Computed values

1. clean Pt(111), one impact of a neutral 14.3 eV Xe atom, 45° off-normal incidence, aimed along a line 1.37 Å from one top-layer Pt atom and 0.74 Å from another, substrate temperature 0 K, depths relative to the highest substrate atom, negative above it: r2SCAN molecular dynamics (remark: one trajectory, not a mean) projectile's kinetic energy 1.3 fs into the simulation 14.36 eV, projectile's kinetic energy 16.5 fs into the simulation 14.39 eV, projectile's kinetic energy 30.6 fs into the simulation 14.41 eV, projectile's kinetic energy 44.8 fs into the simulation 14.31 eV, projectile's kinetic energy 59 fs into the simulation 13.92 eV, projectile's kinetic energy 73.7 fs into the simulation 11.43 eV
2. single gas-phase pair of neutral Co and Hf atoms, lowest potential curve found, separated-atom asymptote set to zero: scalar-relativistic MP2 (remark: not checked against measurements; lacks spin-orbit coupling, which matters here; far from CCSD(T), as second order isn't enough) pair potential V(r) at r = 1.3 Å 16.63 eV, pair potential V(r) at r = 1.4 Å 5.291 eV, pair potential V(r) at r = 1.5 Å -1.156 eV, pair potential V(r) at r = 1.6 Å -4.528 eV
3. initially bare Si(100), with buckled dimers (p(2×2)), then modified (added F: 6.8 per nm²), recoil ejection of F from the surface, kick along the outward normal to the F atom, which has 1 F-Si bond to the surface and is outermost, 1.18 nm² cell at 0 K, one trajectory after a recoil of 6.918 eV: r2SCAN molecular dynamics potential energy change at 6.73 fs 1.66 eV, potential energy change at 14.88 fs 3.40 eV, potential energy change at 25.39 fs 4.63 eV, potential energy change at 36.53 fs 5.37 eV, potential energy change at 53.01 fs 5.86 eV
4. β-Si3N4, O-for-N substitution adjacent to a vacancy on the N sublattice, +1 charge state, S = 1/2, on a 3-fold coordinated N site (mean N–Si distance 1.73 Å) and a 3-fold one (mean N–Si distance 1.74 Å), near-Cs symmetry: hybrid DFT (HSE06) (remark: this charge is never the stable one) spin population summed over all N atoms 0.31 electrons, spin population summed over all O atoms 0.04 electrons, spin population summed over all Si atoms 0.66 electrons
5. clean Si-Co-Si trilayer-terminated CoSi2(111), surface Co atom (bonded to 7 Si, and to In of the adsorbate; 0.5 Å below the adsorbate-free surface's top heavy atom) beside intact adsorbed InCl3, θ = 0.91 nm⁻²: RPBE ΔSCF on r2SCAN+rVV10 geometries (remark: its lab check passed, but had no case like this; at best metastable, as a reacted form is lower) Co 2p3/2 core-level shift with respect to the substrate line -0.02 eV
6. NH2NH* → NH2* + NH* on Ru(10-11): rev-vdW-DF2 (remark: not checked against measurements) energy of reaction with all species adsorbed separately -1.84 eV
7. vitreous Hf2Si2O5N2, reaction Si-N + H2O → Si-OH + H-N of one molecule with one Si-N bond, at one 1.69 Å bond picked as typical, with the attacked Si bonded to 3 O and 1 N, and the leaving N to 2 Si and 1 Hf at angles of 121° and 139° to the bond, with the molecule beside it, before it reacts: r2SCAN+rVV10 (remark: a learned potential made the glass; other bonds change too) partial charge of the attacked silicon from Bader analysis 3.20 e, QTAIM charge of the leaving N atom -2.10 e, Bader charge on the O atom of the molecule -1.29 e, q_Bader(transferred H) 0.63 e
8. amorphous Ga-Zn oxide (Ga:Zn = 5:1), O atom (bonded to 3 Ga; 3.05 Å from the defect) (the lower in coupling of 2 such) at an O vacancy holding one H (charge +1; as H on metal; the missing O was bonded to 2 Ga and 2 Zn; nearest metals Ga at 1.9 Å, Zn at 2.0 Å, Zn at 2.3 Å, Ga at 2.4 Å and Ga at 3.2 Å): DFT (r2SCAN) (remark: such values missed their lab check; a learned potential made the glass; the sign means little, as η is near 1) electric quadrupole coupling constant C_Q of the O-17 nucleus -5.44 MHz, asymmetry parameter η of the electric field gradient tensor 0.98
9. bare WC(0001), ending in W, MoCl5 adsorbed on a full inhibitor layer of aniline (bound by aniline → C6H6N* + ½ H2; 3.4 per nm²), 0.88 nm² surface unit cell: transition-state theory on optB88-vdW//r2SCAN+rVV10 (remark: not checked against measurements; each molecule is taken to wait as the bound ion; the adsorbed precursor is ionized, so this holds only at about one per cell; with estimated vibrations) Arrhenius Ea for molecular desorption at 400 °C 2.17 eV, log10(k_des/s⁻¹) for molecular desorption at 250 °C -4.1, log10(k_des/s⁻¹) for molecular desorption at 400 °C 0.6, log10(k_des/s⁻¹) for molecular desorption at 550 °C 3.5
10. polar orthorhombic (Pca21) Hf0.5Zr0.5O2 with Sr on 3.12% of the cation sites and compensating vacancies on 1.56% of the O sites, (001) film at -3% biaxial strain, one quasi-random Zr16Hf15SrO63 cell, single domain, axis 1 the long one and 3 along the polarization as counted from fluorite: r2SCAN+rVV10 elastic constant C33 without internal-strain relaxation 449 GPa
11. aqueous cleavage of the B-O bond of B(OH)2-OSi(OH)3 (a cluster model of borosilicate glass) by water (helped by acetic acid), 3 added explicit waters, c(etchant) = 1 mol/L, along the associative path: LC-ωPBE-D3(BJ)/SMD//B3LYP-D4 (remark: this method missed its lab check) G(reactant complex) − G(separated reactants) at 25 °C 10.3 kJ/mol, free energy of the B–O bond-forming transition state TS1 relative to the isolated reactants at 25 °C 43.0 kJ/mol, G(first intermediate, adduct) − G(separated reactants) at 25 °C 24.5 kJ/mol, free energy of intermediate 2 (an adduct) with respect to the isolated reactants at 25 °C 43.9 kJ/mol, free energy of the third transition state (B-O bond breaking) with respect to the isolated reactants at 25 °C 46.2 kJ/mol, Gibbs free energy of the product complex relative to the separated reactants at 25 °C 15.7 kJ/mol
12. HfO2 with the monoclinic P21/c structure, Nd acceptors on 6.25% of the cation sublattice, O-site vacancies (1.56%) providing charge compensation, no applied stress, one SQS realization with cell contents Hf30Nd2O63: HSE06 on r2SCAN+rVV10 geometries (remark: not checked against measurements) energy referenced to the polar Pca21 structure -45.6 meV per formula unit
13. layered hexagonal AlN (layers constrained to be planar) co-doped with 4.17% Mg on the cation sublattice and 4.17% O on the anion sublattice, no applied stress, one SQS realization with cell contents Al46Mg2N46O2: DFT (r2SCAN) (remark: not checked against measurements) a lattice parameter 3.299 Å, c 4.152 Å
14. the reactant complex of the gas-phase reaction Mo(cyclo[CH2CHCHCHCHCHCH])(CO)2 + SiH3OH → MoH(cyclo[CH2CHCHCHCHCHCH])(OSiH3)(CO)2, singlet; second reactant: a molecular model of a lone silanol, in its smallest model; surface modeled: silica: PBE0-D3(BJ)//ωB97X-D3(BJ) (remark: not checked against measurements) H − H(separated reactants) at 298 K -110.5 kJ/mol
15. gas-phase unimolecular decomposition of the SiH(SiH3)2 cation to the SiH3SiH cation and neutral SiH3: ωB97M-V//ωB97X-D3(BJ) (remark: not checked against measurements) dissociation energy at 0 K 3.45 eV
16. 3C-SiC in #216, Sr-for-C substitution, defect charge +4, carrier-phonon scattering not included: PBEsol (partly with r2SCAN force constants) + T-matrix and Boltzmann transport (remark: the same calculation in r2SCAN missed its lab check on dopants that give free carriers; the defect's scattering is probably a little low; from a small supercell, whose images affect the defect strongly; rough, as an atom is too loosely held to be harmonic) phonon thermal conductivity at 300 K and a defect density of 1 × 10¹⁷ cm⁻³ 481 W m-1 K-1, lattice thermal conductivity at 300 K for a defect concentration of 1 × 10¹⁸ cm⁻³ 467 W m-1 K-1, κ_lat(300 K) at a defect concentration of 1×10¹⁹ cm⁻³ 374 W m-1 K-1, lattice thermal conductivity at 300 K for a defect concentration of 1 × 10²⁰ cm⁻³ 161 W m-1 K-1